{"compound": "pyrochlore Lu2V2O7", "space_group": "Fd-3m", "system": "bands: r2scan", "method": "r²SCAN", "frontier d-electron bandwidth W [eV]": 1.34, "magnitude of the largest tight-binding hopping matrix element of the frontier d bands [eV]": 0.186, "variation in orbital energy among the frontier d orbitals [eV]": 0.31}